Simulation summary

Nb2BaO6 (space group Pbam, no. 55), (010) face, terminated by a half-occupied layer of Ba, with O beneath, from the bulk band edges by HSE06 → electron affinity (EA) 2.5 eV
L-Mg2NF, (001) face, Mg-terminated, with NF beneath, from the bulk band edges by HSE06 → electron affinity (EA) 1.1 eV
rocksalt MnO, (210) face, MnO-terminated, with MnO beneath, from the bulk band edges by HSE06 → electron affinity (EA) 1.9 eV
wolframite-type NbScO4 (space group P2/c, no. 13), (011) face, O-terminated, with Sc beneath, from the bulk band edges by HSE06 → electron affinity (EA) 1.9 eV
Ba2GeP2 (space group P2_1/c, no. 14), (010) face, Ba-terminated, with Ba and 2 P beneath, from the bulk band edges by r²SCAN+rVV10 → electron affinity (EA) 1.9 eV
CsNH2SO3 (space group P2_1/c, no. 14), (100) face, O-terminated, with Cs beneath, from the bulk band edges by HSE06 → electron affinity (EA) 0.3 eV
SiO2 (space group C2/c, no. 15), (100) face, SiO-terminated, with O beneath, from the bulk band edges by HSE06 → electron affinity (EA) 3.5 eV; vs measured: SiO2 (amorphous): electron affinity = 0.9 eV (300 K, approximate)
57R-SiC (space group R3m, no. 160), (01-12) face, terminated by SiC (out of Si4C4), with a half-occupied layer of Si4C4, a half-occupied layer of Si4C4, Si2C2 (out of Si3C3), Si4C3 (out of Si4C4) and Si4C4 beneath, from the bulk band edges by HSE06 → electron affinity (EA) 3.5 eV; vs measured: SiC (α (hexagonal), P63mc): electron affinity = 3.3 eV
Tl2Sn2S3 (space group C2/c), (110) surface, ending in Tl over S, from the bulk band edges by HSE06 → electron affinity (EA) 3.5 eV
ScAsS (space group Pnma), (001) surface, ending in Sc over S, from the bulk band edges by HSE06 → electron affinity (EA) 5.7 eV
MgZnSe2 (space group P3m1), (10-10) surface, ending in ZnSe over MgSe, from the bulk band edges by HSE06 → electron affinity (EA) 4.1 eV
In2TiO3 (space group Pnma), (101) surface, ending in In over In and O, from the bulk band edges by HSE06 → electron affinity (EA) 3.1 eV
Cu2SiTe3 (space group Cc), (010) surface, ending in CuSiTe2 over Cu2Te2, from the bulk band edges by r²SCAN+rVV10 → electron affinity (EA) 4.2 eV
C14H16N2O8Zn (space group P-1, no. 2), (010) face, O-terminated, with 2 H, a half-occupied layer of H, O and CH beneath, from the bulk band edges by r²SCAN+rVV10 → electron affinity (EA) 4.5 eV
ZnMg3O4 (space group P4/mmm, no. 123), (001) face, ZnO-terminated, with MgO beneath, from the bulk band edges by r2SCAN → electron affinity (EA) 1.9 eV
GaBe2CuSe4 (space group I-42m, no. 121), (110) face, Be2Se2-terminated, with CuGaSe2 beneath, from the bulk band edges by r2SCAN → electron affinity (EA) 3.5 eV